DFT results

H loss from cyclo[C(CHCH2)CHCHCHCH]* to the surface, giving cyclo[C(CHCH)CHCHCHCH]* + H*, on Rh(100) was studied in RPBE//rev-vdW-DF2 (remark: not checked against measurements), where its reaction energy relative to isolated adsorbed species, without coadsorbate interactions equals 0.15 eV.
the reaction N2H4* → NH2NH* + H* on Ru(0001) precovered with 5.9 Cl per nm² (1.02 nm² cell) was studied in r2SCAN+rVV10//rev-vdW-DF2 (remark: not checked against measurements), where its reaction energy relative to isolated adsorbed species, without coadsorbate interactions equals 0.00 eV.